{"compound": "LuInN2", "space_group": "#166", "system": "start: HSE06", "method": "GW (G0W0@HSE06)", "theoretical band-gap energy [eV]": 2.65}
{"compound": "KB3H", "space_group": "#139", "method": "r²SCAN", "G-modulus [GPa]": 28, "E-modulus [GPa]": 69}